* Cu2S2Se2W, atomically thin sheet, biaxial strain ε_∥ = -0.8%: LDA harmonic mean of the directional hole effective masses 0.493 mₑ
* Fe2PdPt (P4/mmm, No. 123), under biaxial strain of -2% in the (100) plane: r2SCAN electronic DOS in a window of about ±0.2 eV centered on the Fermi energy 0.558 states/eV per atom, ⟨v_F⟩ 4.692 10⁵ m/s, spin polarization near the Fermi level -57.05 %, maximum local spin moment 3.171 μB
* ordered Na0.5Li0.5Ti2O3 (P-3m1, No. 164): LDA electronic DOS in a window of about ±0.4 eV centered on the Fermi energy 0.342 states/eV per atom
* CsCl-type LiPd, under biaxial strain of +1% in the (001) plane: PET-OMAD-S (machine-learned potential) lowest zone-centre optic mode frequency (negative when imaginary) 379.5 cm^-1
* LaTe3 (lanthanum tritelluride), atomically thin sheet, biaxial strain ε_∥ = +0.5%: PBE total energy per atom referenced to zero strain 0.716 meV atom⁻¹, avg. in-plane σ_2D (tension > 0) 0.807 N/m
* Ba2O6SnZr (P4/mmm, No. 123): vdW-DF (remark: doubtful: it includes the strain energy of another functional's geometry) formation energy per atom -2.92 eV per atom
* Hg3SeTe2 (P-3m1): SevenNet-l3i5 (machine-learned potential) formation energy per atom -0.03 eV per atom
* NbRuSb half-Heusler: rVV10 (remark: without LO-TO splitting) highest-frequency Γ mode without LO–TO splitting 217 cm^-1
* YCl (yttrium monochloride), atomically thin sheet: r2SCAN WF 4.74 eV
* BrCs2F (P4/mbm, No. 127): SevenNet-0 (machine-learned potential) bulk modulus K 14 GPa
* ZrSiO4 (zirconium(IV) silicate) (P321, No. 150), lattice parameters set to GeSiO4 values: r2SCAN mean distance to the closest neighbouring atom 1.709 Å, ⟨d_NN⟩ (Zr site, 4-fold coordination) 1.901 Å
* 2-manganese tetraphosphide: PBEsol formation energy per atom -0.47 eV per atom
* KSe (dipotassium diselenide) (P-62m, No. 189), lattice parameters set to KTe values: PBEsol mean distance to the closest neighbouring atom 2.936 Å, average distance from the Se site to the atoms in its nearest-neighbour shell 2.436 Å
* AlGaIn4S3Se3 (Cm, No. 8): HSE06@PBE calculated electronic band gap 1.98 eV
* ordered NaTa0.5Nb0.5O3 (P4/m, No. 83): PBEsol cell volume per atom 11.9 Å³/atom
* Sb2TiGaO6 (I4/m), at 12 GPa: PBEsol calculated electronic band gap 0.00 eV
* ordered Mg0.5Zn0.5O (P4/mmm, No. 123), +2% strain along the [100] axis, no transverse cell relaxation: LDA mean distance to the closest neighbouring atom 2.095 Å, shortest center-to-vertex distance in the Mg coordination polyhedron 2.095 Å, longest center-to-vertex distance in the Mg coordination polyhedron 2.121 Å
* Au2Hf (I4/mmm, No. 139): PBEsol ρ 17.73 g/cm³, mean distance to the closest neighbouring atom 2.869 Å, cell parameter a 3.518 Å, c lattice constant 8.664 Å, ⟨d_NN⟩ (Hf site, 10-fold coordination) 2.881 Å [observed: a = 3.52 Å (MoSi2 type)]
* α-PbF2 (Pnma), +2.4% biaxial strain in the (001) plane: PBE0@PBE calculated electronic band gap 6.31 eV [observed: unstrained PbF2 (cubic, Fm-3m): band gap = 5.0 eV]
* ordered Sn0.5Si0.5O2 (Cc, No. 9), -1% strain applied along the [100] axis: PBE total energy per atom referenced to zero strain 0.206 meV atom⁻¹, tension-positive uniaxial stress -0.276 GPa
* zincblende manganese monoantimonide: r2SCAN net magnetic moment μ 2.00 μB/atom [observed: MnSb (phase not stated): saturation moment per atom = 1.75 μB (0 K, absolute saturation)]
* CrNiB8 (C2/m): r2SCAN net magnetic moment μ 0.13 μB/atom
* β-trilithium antimonide: revPBE+D3(BJ) calculated electronic band gap 0.76 eV [observed: band gap = 1.25 eV (β)]
* B4Fe2Mo (Immm, No. 71), under biaxial strain of +2.25% in the (100) plane: WC electronic DOS in a window of about ±0.2 eV centered on the Fermi energy 0.518 states/eV per atom, spin polarization near the Fermi level -58.46 %, maximum local spin moment 0.778 μB